When a (100)-oriented film of MgPt2In (thickness ≈ 8 Å, indexed as {110} in the underlying tetragonal cell, Sn substituted for the outermost In) is calculated with MS-PBEl, the work function is 4.2 eV.

When Bi substituting for Se in Pb2SeTe (Pmm2) (1 in 8) is calculated with r2SCAN-L (remark: doubtful: it includes the strain energy of another functional's geometry), the substitution energy is 2.0 eV.

When a neutral Te-site vacancy (V_Te) (site 9 of 10) in MgCdZn8Te10 (P1) (40-atom simulation cell) is calculated with HSE06, the calculated widest gap near the Fermi level is 1.981 eV and the calculated gap between filled and empty levels is 1.981 eV.

We ran r2SCAN on a neutral Ta-site vacancy (V_Ta) in Ta4WRu3 (I4/mmm) (vs. pure elements, 32 atoms/cell) and found that its formation energy is 1.9 eV.

We ran MVS on the (11-20) face of BaSbAs (P3m1) (14.4 Å thin film) and found that its work function is 3.6 eV.

We ran PBEsol on the (0001) surface of CoNi2 (P-3m1) (18.0 Å film) and found that its surface energy is 2.2 J/m².

When the (100) face of SrScAs (P4/nmm) (14.9 Å thin film) is calculated with MS-B86bl, the calculated band gap is 0.0 eV.

When the (010) surface of CuIn3 (P21/m) (3.9 Å film) is calculated with BEEF-vdW (remark: doubtful: it includes the strain energy of another functional's geometry), the surface energy is 0.6 J/m².

We ran r2SCAN+SOC on a neutral Se-site vacancy (V_Se) (site 7 of 7) in a sheet of Hf2Ti2Se7Te (36-atom simulation cell) (remark: doubtful) and found that its work function is 5.1 eV.

We ran HSEsol on the (110) face of TiVAl2 (P4/mmm) (7.7 Å thin film) and found that its work function is 4.2 eV.

When the (010) face of CN (Pnnm) (10.6 Å thin film) is calculated with r2SCAN+D3(BJ) (remark: doubtful: it includes the strain energy of another functional's geometry), the surface energy is 2.5 J/m².

We ran PBEsol on Ca2PtAl3 (P63/mmc) and found that its density of states within about 0.4 eV of the Fermi level is 0.367 states/eV per atom.

When As substituting for O (site 1 of 3) in θ-Al2O3 (C2/m) (1 in 36) is calculated with r2SCAN+rVV10 (remark: doubtful: the cell isn't fully relaxed), the net spin moment of the cell is 1 μB and the largest spin moment on one atom is 0.334 μB.

We ran r2SCAN+SOC on a neutral La-site vacancy (V_La) (next to 5 Cl and 1 In) in La4InCl5 (C2/m) (30-atom simulation cell) and found that its density of states within about 0.4 eV of the Fermi level is 0.534 states/eV per atom.

When the (001) face of La3NPBi (P2_1/m) (9.3 Å thin film) is calculated with HSE06, the calculated band gap is 0.2 eV.

When SbAs3P12 (R3m) is calculated with HSE06+D3(BJ), the calculated band gap is 0.0 eV.